Calculated properties

r2SCAN shifted to the HSE06 gap run on GaNaO4Si (P6_3, No. 173) finished: lowest photon energy with direct absorption coefficient α_dir ≥ 1 μm⁻¹ = 6.59 eV, calculated optical absorption onset relative to Eg = 0.72 eV, lowest photon energy with direct absorption coefficient α_dir ≥ 10 μm⁻¹ = 7.06 eV, 589 nm absorption coefficient due to k-conserving transitions = 0.00 per μm, maximum theoretical PV efficiency for a 0.5-micrometer-thick absorber (direct absorption only) = 0.0 %
r2SCAN shifted to the HSE06 gap run on CHo2N6Si4 (P2_1/c, No. 14) (remark: 4f levels left out) finished: lowest photon energy with direct absorption coefficient α_dir ≥ 1 μm⁻¹ = 4.73 eV, calculated optical absorption onset relative to Eg = 0.30 eV, lowest photon energy with direct absorption coefficient α_dir ≥ 10 μm⁻¹ = 5.08 eV, 589 nm absorption coefficient due to k-conserving transitions = 0.00 per μm, maximum theoretical PV efficiency for a 0.5-micrometer-thick absorber (direct absorption only) = 0.0 %
r2SCAN+rVV10 shifted to the HSE06 gap run on Al2H4O9Si2 (Cc, No. 9) finished: lowest photon energy with direct absorption coefficient α_dir ≥ 1 μm⁻¹ = 7.36 eV, calculated optical absorption onset relative to Eg = 0.20 eV, lowest photon energy with direct absorption coefficient α_dir ≥ 10 μm⁻¹ = 9.19 eV, 589 nm absorption coefficient due to k-conserving transitions = 0.00 per μm, maximum theoretical PV efficiency for a 0.5-micrometer-thick absorber (direct absorption only) = 0.0 %
r2SCAN shifted to the HSE06 gap run on Pr2ZnPdO6 (P21/c) (remark: 4f levels left out) finished: lowest photon energy with direct absorption coefficient α_dir ≥ 1 μm⁻¹ = 3.28 eV, calculated optical absorption onset relative to Eg = 0.32 eV, lowest photon energy with direct absorption coefficient α_dir ≥ 10 μm⁻¹ = 3.58 eV, 589 nm absorption coefficient due to k-conserving transitions = 0.00 per μm, maximum theoretical PV efficiency for a 0.5-micrometer-thick absorber (direct absorption only) = 2.6 %
r2SCAN shifted to the HSE06 gap run on Nd2(HPO3)3·H2O (P2_1/c, No. 14) (remark: 4f levels left out) finished: lowest photon energy with direct absorption coefficient α_dir ≥ 1 μm⁻¹ = 7.53 eV, calculated optical absorption onset relative to Eg = 0.05 eV, lowest photon energy with direct absorption coefficient α_dir ≥ 10 μm⁻¹ = 7.96 eV, 589 nm absorption coefficient due to k-conserving transitions = 0.00 per μm, maximum theoretical PV efficiency for a 0.5-micrometer-thick absorber (direct absorption only) = 0.0 %
r2SCAN shifted to the HSE06 gap run on NNaOSi (Pca2_1, No. 29) finished: lowest photon energy with direct absorption coefficient α_dir ≥ 1 μm⁻¹ = 6.69 eV, calculated optical absorption onset relative to Eg = 1.05 eV, lowest photon energy with direct absorption coefficient α_dir ≥ 10 μm⁻¹ = 7.38 eV, 589 nm absorption coefficient due to k-conserving transitions = 0.00 per μm, maximum theoretical PV efficiency for a 0.5-micrometer-thick absorber (direct absorption only) = 0.0 %
r2SCAN+rVV10 shifted to the HSE06 gap run on C14H10Cl2N2 (P2_1/c, No. 14) finished: lowest photon energy with direct absorption coefficient α_dir ≥ 1 μm⁻¹ = 3.14 eV, calculated optical absorption onset relative to Eg = 0.22 eV, lowest photon energy with direct absorption coefficient α_dir ≥ 10 μm⁻¹ = 3.17 eV, 589 nm absorption coefficient due to k-conserving transitions = 0.00 per μm, maximum theoretical PV efficiency for a 0.5-micrometer-thick absorber (direct absorption only) = 2.9 %
r2SCAN shifted to the HSE06 gap run on NaScZrO4 (Pmc21) finished: lowest photon energy with direct absorption coefficient α_dir ≥ 1 μm⁻¹ = 5.71 eV, calculated optical absorption onset relative to Eg = 0.24 eV, lowest photon energy with direct absorption coefficient α_dir ≥ 10 μm⁻¹ = 6.32 eV, 589 nm absorption coefficient due to k-conserving transitions = 0.00 per μm, maximum theoretical PV efficiency for a 0.5-micrometer-thick absorber (direct absorption only) = 0.0 %
r2SCAN shifted to the HSE06 gap run on Na4PmTb3S8 (sodium promethium terbium sulfide) (R-3m, No. 166) (remark: 4f levels left out) finished: lowest photon energy with direct absorption coefficient α_dir ≥ 1 μm⁻¹ = 3.84 eV, calculated optical absorption onset relative to Eg = 0.70 eV, lowest photon energy with direct absorption coefficient α_dir ≥ 10 μm⁻¹ = 3.92 eV, 589 nm absorption coefficient due to k-conserving transitions = 0.00 per μm, maximum theoretical PV efficiency for a 0.5-micrometer-thick absorber (direct absorption only) = 0.3 %
r2SCAN+rVV10 shifted to the HSE06 gap run on C9H13NO4 (P21) finished: lowest photon energy with direct absorption coefficient α_dir ≥ 1 μm⁻¹ = 5.50 eV, calculated optical absorption onset relative to Eg = 0.03 eV, lowest photon energy with direct absorption coefficient α_dir ≥ 10 μm⁻¹ = 5.60 eV, 589 nm absorption coefficient due to k-conserving transitions = 0.00 per μm, maximum theoretical PV efficiency for a 0.5-micrometer-thick absorber (direct absorption only) = 0.0 %
r2SCAN shifted to the HSE06 gap run on Na2LiPdF6 (sodium lithium palladium fluoride) (P2_1/c, No. 14) finished: lowest photon energy with direct absorption coefficient α_dir ≥ 1 μm⁻¹ = 2.87 eV, calculated optical absorption onset relative to Eg = 0.07 eV, lowest photon energy with direct absorption coefficient α_dir ≥ 10 μm⁻¹ = 5.62 eV, 589 nm absorption coefficient due to k-conserving transitions = 0.00 per μm, maximum theoretical PV efficiency for a 0.5-micrometer-thick absorber (direct absorption only) = 2.7 %
r2SCAN+rVV10 shifted to the HSE06 gap run on Br3Fr4I (Cmmm, No. 65) finished: lowest photon energy with direct absorption coefficient α_dir ≥ 1 μm⁻¹ = 4.78 eV, calculated optical absorption onset relative to Eg = 0.12 eV, lowest photon energy with direct absorption coefficient α_dir ≥ 10 μm⁻¹ = 5.64 eV, 589 nm absorption coefficient due to k-conserving transitions = 0.00 per μm, maximum theoretical PV efficiency for a 0.5-micrometer-thick absorber (direct absorption only) = 0.0 %
r2SCAN+rVV10 shifted to the HSE06 gap run on C16H28Cl6MnN4 (P-1, No. 2) finished: lowest photon energy with direct absorption coefficient α_dir ≥ 1 μm⁻¹ = 4.76 eV, calculated optical absorption onset relative to Eg = 0.48 eV, lowest photon energy with direct absorption coefficient α_dir ≥ 10 μm⁻¹ = 5.85 eV, 589 nm absorption coefficient due to k-conserving transitions = 0.00 per μm, maximum theoretical PV efficiency for a 0.5-micrometer-thick absorber (direct absorption only) = 0.0 %
r2SCAN shifted to the HSE06 gap run on potassium difluorodioxoiodate (Pca2_1, No. 29) finished: lowest photon energy with direct absorption coefficient α_dir ≥ 1 μm⁻¹ = 5.75 eV, calculated optical absorption onset relative to Eg = 0.04 eV, lowest photon energy with direct absorption coefficient α_dir ≥ 10 μm⁻¹ = 5.81 eV, 589 nm absorption coefficient due to k-conserving transitions = 0.00 per μm, maximum theoretical PV efficiency for a 0.5-micrometer-thick absorber (direct absorption only) = 0.0 %
r2SCAN shifted to the HSE06 gap run on Al5O7(OH) (P63mc) finished: lowest photon energy with direct absorption coefficient α_dir ≥ 1 μm⁻¹ = 7.29 eV, calculated optical absorption onset relative to Eg = 0.34 eV, lowest photon energy with direct absorption coefficient α_dir ≥ 10 μm⁻¹ = 8.30 eV, 589 nm absorption coefficient due to k-conserving transitions = 0.00 per μm, maximum theoretical PV efficiency for a 0.5-micrometer-thick absorber (direct absorption only) = 0.0 %
r2SCAN shifted to the HSE06 gap run on Ca2LaTaN4 (calcium lanthanum tantalum nitride) (Pmn2_1, No. 31) finished: lowest photon energy with direct absorption coefficient α_dir ≥ 1 μm⁻¹ = 3.52 eV, calculated optical absorption onset relative to Eg = 0.32 eV, lowest photon energy with direct absorption coefficient α_dir ≥ 10 μm⁻¹ = 3.87 eV, 589 nm absorption coefficient due to k-conserving transitions = 0.00 per μm, maximum theoretical PV efficiency for a 0.5-micrometer-thick absorber (direct absorption only) = 1.2 %